Compound & Symmetry & System & Theory & Remark & Result \\
\hline
cubic diamond (carbon) & - & $\mathrm{B_{C}}$-$\mathrm{Ge_{C}}$ complex, in its lowest form at each charge & DFT (r2SCAN) & - & lowest principal value of the elastic dipole (positive if it expands the crystal) (charge 0) 27.2 eV; middle principal value of the elastic dipole (positive if it expands the crystal) (charge 0) 38.6 eV; highest principal value of the elastic dipole (positive if it expands the crystal) (charge 0) 38.6 eV \\
α-Al2O3 & R-3c & Hf on Al's site next to interstitial H, charge -2, atom: Al with 3 O at 1.79 to 1.84 Å, 2.1 Å from the defect & DFT (r2SCAN) & the vacancy's electrons may be shared out unevenly & Bader charge of Al (ground state) 2.06 e; change in the Bader charge of Al (from the perfect crystal) -0.45 e \\
the gas-phase dissociative ionization e⁻ + Y(iPr)Cl2 → YCl2⁺ + iPr + 2 e⁻ & - & - & r2SCAN-D4//ωB97X-D3(BJ) & not checked against measurements & thermochemical threshold energy at 0 K 8.96 eV \\
aqueous Si-Ge scission with HF$_{2}$⁻ as the etching species (Si(GeH$_{3}$)(OH)$_{2}$-GeH$_{3}$ cluster for SiGe) & - & 6 further explicit waters, etchant at 1 mol/L, associative path & LC-ωPBE-D3(BJ)/SMD//B3LYP-D4 & this method missed its lab check; ωB97M-V's barriers for Ge and SiGe are far above those from measured etch rates & Gibbs energy barrier at 25 °C (largest rise from the reactants or any minimum reached first) 57.1 kJ/mol; log10 of the Eyring rate per bond in s⁻¹ (25 °C, 1 mol/L of etchant) 2.8 \\
calcium interstitial in amorphous Al$_{3}$O$_{3}$N & - & Fermi level at mid-gap & HSE06 on r2SCAN geometries & not checked against measurements; a learned potential made the glass & most stable charge state 2 e \\
O3 adsorbed on bare 4H-SiC(11-20) & - & coverage 0.93 per nm², intact & ωB97M-V//r2SCAN+rVV10 & the same calculation in r2SCAN+rVV10 missed its lab check; at best metastable, as a reacted form is lower in r2SCAN+rVV10 & adsorption energy (negative if bound) -4.71 eV \\
gallium nitride & - & $\mathrm{F_{N}}$ defect, charge 0, C1 symmetry, local vibrational mode: the only one, in a phonon gap & RPBE at r2SCAN's lattice & its lab check passed, but had no case like this & harmonic wavenumber 414 cm-1 \\
amorphous In-Ga-Zn oxide (In:Ga:Zn = 5:1:3) & - & O atom (bonded to 2 In and 2 Zn; 1.72 Å from the defect) at interstitial H (charge -1; as a hydroxyl; nearest metals In at 2.3 Å, Zn at 2.5 Å, In at 2.5 Å, In at 2.7 Å and Zn at 3.0 Å) & HSE06 on r2SCAN geometries & such values missed their lab check; a learned potential made the glass; metals trap two of the electrons, and in HSE06 such forms are almost never as stable as charge +1; includes a lasting rearrangement of the glass & quadrupole coupling C_Q of ¹⁷O 3.10 MHz \\
fluorinated monoclinic HfO$_{2}$($\bar{1}$11) with a surface F density of 18.3 × 10¹⁴ cm⁻² & - & C atom (bonded to 3 H and N; one of 6 alike) of intact adsorbed ZrCp(NMe2)3, coverage 0.76 per nm² & r2SCAN ΔSCF on r2SCAN+rVV10 geometries & its lab check passed, but had no case like this; the surface is metastable, as it has a lower form; partly dissociated, with a bond stretched by over 18%; a bond of the surface opens & core-level C 1s binding energy (from the vacuum level of the adsorbate-free surface, calibrated to one measured line) 292.21 eV \\
Cu & Fm-3m & kink in the step along [1-10] on the (110) surface, unreconstructed, from the vicinal (10 11 -2) surface with kinks 10.1 Å apart and terraces 9.4 Å wide & DFT (PBEsol) & - & lowering of the kink energy by relaxation 20 meV; number of missing neighbours per kink (within 3.03 Å, beyond the straight step's) 1 \\
wurtzite ZnO & P63mc & Cu on Zn's site next to N on O's site, in its lowest form at each charge & hybrid DFT (HSE06) & not checked against measurements & relaxation volume (charge +2, Fermi level at the valence band top) 18.5 Å³; relaxation volume (charge +2, Fermi level at the conduction band bottom) 23.7 Å³; slope of the formation energy with tensile biaxial strain in the (001) plane (charge +2, Fermi level at the valence band top) -303 meV/%; slope of the formation energy with tensile strain under uniaxial stress along [100] (charge +2, Fermi level at the valence band top, minimum over orientations) -92 meV/%; slope of the formation energy with tensile strain under uniaxial stress along [100] (charge +2, Fermi level at the valence band top, maximum over orientations) -71 meV/% \\
HZO & Pc, no. 7 & $\mathrm{Ti_{Hf}}$-$\mathrm{Y_{Zr}}$ complex, polar orthorhombic phase, Hf and Zr in alternate (001) planes, charge -1 & DFT (r2SCAN) & such values missed their lab check & initial-state O 1s binding-energy shift from the perfect crystal (one atom 3.9 Å from the defect's centre) -0.35 eV; initial-state O 1s binding-energy shift from the perfect crystal (one atom 4.0 Å from the defect's centre) -0.31 eV \\